DFT results

Compound & Space group & Case & Method & Remark & Quasi-particle mass in units of the bare band mass \\
\hline
hexagonal MoSe$_3$ & #182 & - & PBEsol+DMFT & doubtful: the cell's symmetry or starting geometry may have kept it from a lower structure & 1.075 \\
tetragonal Ca$_2$Ni$_2$O$_5$ & #123 & +3.6% biaxial strain in the (110) plane, other dimensions held & PBEsol+DMFT & doubtful: differences from other cells or methods may come from unequal k-meshes, smearings or other settings & 3.268 \\